Computed values

Within r2SCAN, an O atom (of a hydroxyl; neighbours Zn at 1.92 Å (which has 4 O), Zn at 2.03 Å (5 O), Zn at 2.15 Å (4 O); H at 0.973 Å; 0.97 Å from the defect) at interstitial H (charge +1; as a hydroxyl; nearest metals Zn at 2.4 Å, Zn at 2.5 Å, Zn at 2.7 Å, Zn at 2.8 Å and Ga at 3.1 Å) in a-In–Ga–Zn–O with cation ratio In:Ga:Zn = 3:1:2 (remark: such values missed their lab check; a learned potential made the glass) is found to have a quadrupole coupling C_Q of ¹⁷O of -5.75 MHz and a field-gradient asymmetry η of 0.71.

Within HSE06 on r²SCAN geometries, an O atom (bonded to 3 In and 1 Ga; 2.49 Å from the defect) at an O vacancy holding one H (charge -1; as H on metal; the missing O was bonded to 2 In, 1 Ga and 1 Zn; nearest metals Ga at 1.6 Å, In at 2.1 Å, In at 2.2 Å, Zn at 2.9 Å and Zn at 3.0 Å) in a-In–Ga–Zn–O with cation ratio In:Ga:Zn = 3:2:1 (remark: such values missed their lab check; a learned potential made the glass; it may ionize in a larger cell; metals trap two of the electrons, and in HSE06 such forms are almost never as stable as charge +1) is found to have a quadrupole coupling C_Q of ¹⁷O of -2.16 MHz.

An O atom (bonded to 4 Zn; 3.29 Å from the defect) at interstitial H (charge +1; as a hydroxyl; nearest metals Zn at 2.6 Å, Zn at 2.6 Å, Zn at 2.7 Å, Zn at 3.1 Å and Ga at 3.4 Å) in a-GaZnO (Ga:Zn = 1:5) was studied in r2SCAN (remark: such values missed their lab check; a learned potential made the glass; includes a lasting rearrangement of the glass), where its quadrupole coupling C_Q of ¹⁷O equals 1.20 MHz and its field-gradient asymmetry η equals 0.78.

Within r²SCAN with semicore states, an O atom (bonded to 2 In and 2 Zn at 1.90 to 2.18 Å) in a-InZnO (In:Zn = 1:2) (defect-free quenched configuration #7) (remark: such values missed their lab check; a learned potential made the glass) is found to have a quadrupole coupling C_Q of ¹⁷O of 1.54 MHz.

Within LAK on r²SCAN geometries, an O atom (bonded to 1 In and 3 Zn; to 4 Zn without the defect; 2.43 Å from the defect) at an O vacancy (charge +2; the missing O was bonded to 2 In and 1 Zn; nearest metals In at 2.4 Å, In at 2.4 Å, Zn at 2.7 Å, Zn at 3.0 Å and Zn at 3.4 Å) in a-InZnO (In:Zn = 1:3) (remark: such values missed their lab check; a learned potential made the glass) is found to have a quadrupole coupling C_Q of ¹⁷O of -2.22 MHz.

An O atom (bonded to 4 Zn; 2.71 Å from the defect) at interstitial H (charge +1; as a hydroxyl; nearest metals Zn at 2.2 Å, Zn at 2.3 Å, Zn at 2.5 Å, Zn at 2.8 Å and Zn at 2.9 Å) in a-InZnO (In:Zn = 1:5) was studied in r2SCAN (remark: such values missed their lab check; a learned potential made the glass), where its quadrupole coupling C_Q of ¹⁷O equals -1.91 MHz and its field-gradient asymmetry η equals 0.53.

An O atom (bonded to 1 Ga and 2 Zn; 3.17 Å from the defect) at an O vacancy (charge +2; the missing O was bonded to 4 Zn; nearest metals Zn at 1.8 Å, Zn at 2.1 Å, Zn at 2.4 Å, Zn at 2.5 Å and Ga at 3.0 Å) in a-GaZnO (Ga:Zn = 1:1) was studied in LAK on r²SCAN geometries (remark: such values missed their lab check; a learned potential made the glass), where its quadrupole coupling C_Q of ¹⁷O equals 4.37 MHz.

Within LAK on r²SCAN geometries, an O atom (bonded to 3 In and 1 Zn; 3.77 Å from the defect) at an O vacancy (charge +2; the missing O was bonded to 1 In and 2 Zn; nearest metals Zn at 2.0 Å, Zn at 2.1 Å, In at 2.3 Å, Zn at 3.2 Å and In at 3.6 Å) in amorphous In-Zn oxide (In:Zn = 5:1) (remark: such values missed their lab check; a learned potential made the glass) is found to have a quadrupole coupling C_Q of ¹⁷O of -0.95 MHz.

An O atom (bonded to 1 Ga and 2 Zn; 2.43 Å from the defect) at an O vacancy (charge +2; the missing O was bonded to 1 Ga and 2 Zn; nearest metals Zn at 2.1 Å, Zn at 2.1 Å, Ga at 2.5 Å, Zn at 2.9 Å and Zn at 3.3 Å) in a-GaZnO (Ga:Zn = 1:2) was studied in LAK on r²SCAN geometries (remark: such values missed their lab check; a learned potential made the glass; includes a lasting rearrangement of the glass), where its quadrupole coupling C_Q of ¹⁷O equals 4.27 MHz.

An O atom (bonded to 1 In and 3 Zn at 1.93 to 2.37 Å) in a-In–Ga–Zn–O with cation ratio In:Ga:Zn = 5:1:6 (defect-free quenched configuration #7) was studied in LAK on r²SCAN geometries (remark: such values missed their lab check; a learned potential made the glass), where its quadrupole coupling C_Q of ¹⁷O equals 2.98 MHz.

An O atom (bonded to 2 Ga and 1 Zn at 1.84 to 2.04 Å) in a-GaZnO (Ga:Zn = 2:1) (defect-free quenched configuration #8) was studied in LAK on r²SCAN geometries (remark: such values missed their lab check; a learned potential made the glass), where its quadrupole coupling C_Q of ¹⁷O equals 4.78 MHz.

An O atom (bonded to 1 In, 1 Ga and 1 Zn; to 2 In, 1 Ga and 1 Zn without the defect; 3.94 Å from the defect) at an O vacancy (charge +2; the missing O was bonded to 3 In and 1 Ga; nearest metals In at 2.0 Å, In at 2.2 Å, Ga at 2.4 Å, In at 2.8 Å and Zn at 3.6 Å) in low-density a-InGaZnO$_4$ (ρ = 4.75 g/cm³) was studied in LAK on r²SCAN geometries (remark: such values missed their lab check; a learned potential made the glass; includes a lasting rearrangement of the glass), where its quadrupole coupling C_Q of ¹⁷O equals 3.99 MHz.